First-principles data

According to HSE06, Cd replacing Ag ($\mathrm{Cd_{Ag}}$) in CaAgZnSi$_2$ in I-4m2 (sublattice concentration 1/5) has an energy of substitution of 0.37 eV.
According to PET-OMat-S (machine-learned potential), MgSc$_2$Si$_2$ in P4/mbm has an elastic tensor component C$_{44}$ of 83.16 GPa, a Γ-point frequency of the computational cell's topmost phonon branch of 434.8 cm^-1, a Poisson's ratio (Voigt–Reuss–Hill average) of 0.232, a longitudinal acoustic velocity (polycrystalline average) of 7.330 km/s, a polycrystalline transverse sound velocity of 4.329 km/s and a θ$_D$^el of 537.9 K.
According to vdW-DF, the IrCo$_2$Ga(110) surface in F-43m (thickness t = 8.2 Å) has a workfunction of 4.73 eV.
At the r²SCAN+rVV10 level, the Ir$_5$CuAl$_4$(110) surface in P4/mmm (thickness t = 6.3 Å) (remark: doubtful: it includes the strain energy of another functional's geometry) shows a specific surface energy of 2.68 J/m².